DFT results

When rhombohedral Al₂Cu₃Pt₂ (R3m) is calculated with vdW-DF2, the DOS near E_F (about ±0.4 eV) is 0.411 states/eV per atom. We ran r2SCAN meta-GGA on sulfur at the chlorine position in tetragonal AgLiCl₂ (P4̄m2) (site fraction 1/16) and found that its calculated largest E_g near the Fermi energy is 2.132 eV and its calculated highest occupied to lowest unoccupied eigenvalue gap is 0.754 eV. We ran HSE06 hybrid DFT on a neutral zinc vacancy in monoclinic Al₃Zn₂La₂ (P2₁/m) (28-atom cell, chemical potentials of the pure elements) (remark: doubtful: it includes the strain energy of another functional's geometry) and found that its formation energy E_f is 1.6 eV. When a (010)-oriented surface of orthorhombic Cs₂Se (cesium selenide) (Fdd2) (19.2 Å thick film) is calculated with HISS, the ionization potential is 3.2 eV. When the (010) surface of LiC2HO2 (P-1) (14.1 Å film) is calculated with DFT (PBEsol), the separation of the film's two opposite outermost atomic planes is 12.51 angstrom and the shortest interatomic distance is 1.095 angstrom. When monoclinic Zn₄TeSSe₂ (Pm) is calculated with PET-OMat-S (machine-learned potential), the bulk modulus B_0 is 53 GPa. When a neutral Pt vacancy in Zr3Ti2Pt3 (P63/mcm) (32-atom cell) is calculated with HSE06 hybrid DFT, the DOS near E_F (about ±0.4 eV) is 0.696 states/eV per atom. We ran rVV10 on monoclinic Pt₂SnSTe₂Se₃ (Cm) (remark: doubtful: it relaxed to a cell whose proportions differ from the given one's by over 8%) and found that its E_form is -0.3 eV atom⁻¹.